DFT results

We ran DFT (PBEsol) on RbI in F-43m and found that its K_0 is 7 GPa. In the lab, RbI (Fm-3m) shows a bulk modulus of 10.8 GPa (298 K, compressibility).
When Na₂ThBr₆ in P3̄1m is calculated with HSE06+D3(BJ), the K_0 is 14 GPa.
We ran r2SCAN meta-GGA on SnPtTe₄ in Imma and found that its K_0 is 30 GPa.
When Ni₂ScGe₂ in I4/mmm is calculated with MACE-MPA-0 (machine-learned potential), the K_0 is 117 GPa.
When KN₃ in P4/mmm is calculated with PET-OMat-S (machine-learned potential), the K_0 is 19 GPa. Experimentally, KN3 (I4/mcm) has a bulk modulus of 18.6 GPa.
When NaIrTe2 in P-3m1 is calculated with DFT (PBEsol), the K_0 is 50 GPa.
When RbCdYBr₃Cl₃ in P1 is calculated with PET-MAD-S 1.6 (machine-learned potential), the K_0 is 13 GPa.
When CsBe₄P₃ in P4/mmm is calculated with DFT (PBEsol), the K_0 is 57 GPa.
When ZrHf₃N₄ in I4/mmm is calculated with DFT (PBEsol), the K_0 is 281 GPa.
We ran PET-OMAD-S (machine-learned potential) on Ca₄PbTe₅ in I4/mmm and found that its K_0 is 41 GPa.
When Cs₃RbAuBr₃ in Amm2 is calculated with DFT (PBEsol), the K_0 is 12 GPa.
We ran PET-MAD-S 1.6 (machine-learned potential) on CsHgInBr₆ in P312 and found that its K_0 is 18 GPa.
We ran PET-MAD-S 1.6 (machine-learned potential) on BeZnS₂ in P4̄m2 and found that its K_0 is 83 GPa.
When CsZnP in P6₃/mmc is calculated with MACE-MPA-0 (machine-learned potential), the K_0 is 33 GPa.
We ran DFT (PBEsol) on half-Heusler NaZnSb in F-43m and found that its K_0 is 44 GPa.
When PtAg2Zn3 in P4/mmm is calculated with HSE06 hybrid DFT, the K_0 is 106 GPa.
We ran rVV10 on PtV₂S₄Se₂ in C2/m and found that its K_0 is 46 GPa.
When V₂MoAl in Ama2 is calculated with PET-MAD-S 1.6 (machine-learned potential), the K_0 is 166 GPa.
When Ti₁₀PbSi in C2/m is calculated with PET-OMAD-S (machine-learned potential), the K_0 is 113 GPa.
When Cd₂Mg₅S₇ in R3m is calculated with DFT (PBEsol), the K_0 is 59 GPa.
We ran SevenNet-0 (machine-learned potential) on Zr₄N₂SbS in P6̄m2 and found that its K_0 is 142 GPa.
We ran DFT (PBEsol) on Sc2SbAs in R-3m and found that its K_0 is 82 GPa.
We ran PET-OMat-S (machine-learned potential) on Ba₄AsBr₂Cl₃ in Imm2 and found that its K_0 is 18 GPa.
We ran HISS on YCd₂SbO₆ in R3 and found that its K_0 is 174 GPa.
When Ba₂CaMgZn₂Se₆ in C2/m is calculated with DFT (PBEsol), the K_0 is 34 GPa.
When SnGe₃Se₃Te in Pm is calculated with rVV10, the K_0 is 26 GPa.
We ran DFT (PBEsol) on Pd₉InSb₂ in P3̄m1 and found that its K_0 is 176 GPa.
When Cr₂PtAu₅ in I4/mmm is calculated with DFT (PBEsol), the K_0 is 174 GPa.
When Pb₃SnSSe₃ in Cm is calculated with DFT (PBEsol), the K_0 is 55 GPa.
When InGa₄P₂Sb₃ in R3m is calculated with DFT (PBEsol), the K_0 is 59 GPa.
We ran PET-MAD-S 1.6 (machine-learned potential) on RbAuClF2 in C2/m (remark: doubtful: it relaxed to a cell whose proportions differ from the given one's by over 8%) and found that its K_0 is 15 GPa.
When Sr3Ti2ZrO9 in P-3m1 is calculated with MACE-MPA-0 (machine-learned potential), the K_0 is 161 GPa.